Computed values

## Au2CuSbSe4 (I-42m), at 1.5 GPa
HSE06 results
electronic density of states near the Fermi level (within about 0.2 eV): 0.046 states/eV per atom

## ZrCuIn (P63/mmc)
LDA results
electronic density of states near the Fermi level (within about 0.2 eV): 0.301 states/eV per atom

## Re5Ga (Cmmm), +1.5% (100) biaxial strain
LAK results
electronic density of states near the Fermi level (within about 0.2 eV): 0.847 states/eV per atom

## Sr2CuAuO4 (P4/mmm)
optB86b-vdW results
electronic density of states near the Fermi level (within about 0.2 eV): 0.832 states/eV per atom
largest on-site spin moment: 0.009 μ_B